Simulation summary

Au2PtO5 in P2_1/m by r²SCAN => formation energy -0.27 eV per atom